First-principles data

r²SCAN gives Ba2Zn2GeSn in P-6m2 a density of states within about 0.4 eV of the Fermi level of 0.299 states/eV per atom.
GGA-PBEsol gives a neutral N monovacancy in U2SbN2 in I4/mmm (calculated in a cell of 25 atoms) a density of states within about 0.4 eV of the Fermi level of 1.738 states/eV per atom, a spin polarisation near the Fermi level of 83.84 %, a net spin moment of the cell of 17.96 μB and a largest spin moment on one atom of 1.413 μB.
r²SCAN predicts that a Pd2Ag5(001) slab in C2/c (7.3-Å-thick slab) has a work function of 4.3 eV.
r²SCAN+SOC gives BaMg5Ga2 in Immm a formation energy of -0.3 eV per atom.
HSE gives Mn replacing Re in BaReF6 in R-3m (sublattice concentration 1/8) (remark: doubtful) a theoretical widest gap near the Fermi level of 2.161 eV.
HSE predicts that a Ti6RhCu(100) slab in I4/mmm (4.3-Å-thick slab) (remark: doubtful: it includes the strain energy of another functional's geometry) has a surface energy of 1.9 J/m².
HSE predicts that Cu replacing Pd in BaPdGa6 in P4/mmm (sublattice concentration 1/4) has a substitution energy of 1.4 eV.
r²SCAN+D3(BJ)-ATM predicts that neutral antisite S on the In sublattice (next to 1 Ga and 3 Se) in a sheet of ordered In0.75Ga0.25Se0.75S0.25 (calculated in a cell of 32 atoms) has a net spin moment of the cell of 1 μB and a largest spin moment on one atom of 0.496 μB.
r²SCAN predicts that ordered Mg0.5Zn0.5Hf2 in P4/mmm has a volume of 21 Å³ per atom.
r²SCAN predicts that a neutral Se monovacancy (site 1 of 3) in Pt3TeS2Se3 in P3m1 (36-atom supercell, elemental reference states) (remark: doubtful: it includes the strain energy of another functional's geometry) has a formation energy of 1.3 eV.
r²SCAN+SOC predicts that a Pd5Ag2(001) slab in C2/c (10.7-Å-thick slab) (remark: doubtful: it includes the strain energy of another functional's geometry) has a surface energy of 1.6 J/m².
N12 predicts that neutral antisite Fe on the Mn sublattice (8-fold site) in Mn5FeNi4 in P4/m (calculated in a cell of 30 atoms) (remark: doubtful: the cells may differ in a second way, such as a distortion that only some of them made, so their differences needn't come from the stated change) has a density of states within about 0.4 eV of the Fermi level of 1.045 states/eV per atom and a spin polarisation near the Fermi level of -14.91 %.
PET-MAD-S 1.6+D3(BJ) (machine-learned potential) predicts that ZnCN2 in R-3m has a shear modulus (Hill average) of 36.62 GPa, a Young's modulus (Hill average) of 99.88 GPa, an elastic constant C11 of 155.1 GPa, an elastic constant C12 of 69.95 GPa, an elastic constant C13 of 89.35 GPa and an elastic constant C33 of 392.2 GPa.
rVV10 predicts that a neutral S monovacancy (site 4 of 5) in ordered Hf0.5Ti0.5S1.25Se0.75 in Pm (calculated in a cell of 24 atoms) has a density of states within about 0.4 eV of the Fermi level of 0.520 states/eV per atom.
AK13 gives Nb substituting for Ni in NiO in R-3m (1 in 26) (remark: doubtful) a net spin moment of the cell of 0.039 μB and a largest spin moment on one atom of 1.519 μB.
r²SCAN predicts that V3Cr5 in P4/mmm has a density of states within about 0.4 eV of the Fermi level of 0.700 states/eV per atom.
r²SCAN predicts that Sc replacing Zr in a sheet of ZrSnSe4 (sublattice concentration 1/4) has a lattice constant a of 6.597 Å, a lattice constant b of 7.659 Å, a height between the outermost atoms of 3.227 Å, a mean distance from the doped site to its 6 nearest neighbours of 2.722 Å and a change in area per atom of -1.262 %.
HISS predicts that an ordered In0.5Ga0.5P(010) slab in Cm (6.0-Å-thick slab) has a theoretical band gap of 1.4 eV. As measured, In0.5Ga0.5P (phase not stated) has a band gap of 1.83 eV (p-type).
PET-MAD-S 1.6 (machine-learned potential) predicts that a neutral In monovacancy (site 2 of 4) in In4Ga2PAs5 in P1 (36-atom supercell, elemental reference states) has a formation energy of 3.9 eV.
MS-PBEl gives a neutral Sr-on-Pt antisite in SrPt2Cd4 in P42/mnm (28-atom cell) a density of states within about 0.4 eV of the Fermi level of 0.369 states/eV per atom.
HISS predicts that N substituting for S (next to 2 Ag and 2 Ga) in AgGa2S3I in Cm (1 in 15) (remark: doubtful) has a theoretical widest gap near the Fermi level of 1.280 eV.
DFT-LDA gives a 2D form of ordered InTe0.5S0.5 (remark: doubtful) an ionization potential of 5.7 eV.
HSE predicts that neutral antisite La on the Sr sublattice (site 1 of 2) in Sr2LaInTe4 in P2/m (calculated in a cell of 32 atoms) has a theoretical widest gap near the Fermi level of 0.537 eV and a theoretical gap between filled and empty levels of 0.000 eV.
r²SCAN predicts that Al replacing Mg (next to 12 Mg) in Mg14CuBi in P-6m2 (2.38% Al doping) has a lattice constant a of 6.294 Å, a lattice constant c of 10.16 Å, a mean distance from the doped site to its 12 nearest neighbours of 3.097 Å and a change in volume per atom of -0.769 %.